Within r²SCAN, Ni3InSn2 (P6/mmm) is found to have an electrical resistivity at 300 K of 8.3 μΩ-cm. Within rVV10, Co3NiCu2Sn2 (Fmmm) is found to have an average DOS within approximately ±0.4 eV of the Fermi level of 1.020 states/eV per atom, a spin polarization ratio near the Fermi energy of -32.96 % and a maximum local spin moment of 0.598 Bohr magnetons.